r2SCAN+D3(BJ) run on InGa₃Tl₄Se₈ (P3m1, No. 156), +1% biaxial strain in (0001), no Poisson relaxation finished: nearest-neighbor distance averaged over all atoms = 2.613 Å, smallest first-neighbour distance of indium = 2.633 Å, maximum first-shell bond length around indium = 2.792 Å
r²SCAN run on MnFeCo2Ni4 (Pmm2), -4.5% biaxial strain in the (001) plane, other dimensions held finished: nearest-neighbor distance averaged over all atoms = 2.390 Å, smallest first-neighbour distance of manganese = 2.390 Å, maximum first-shell bond length around manganese = 2.495 Å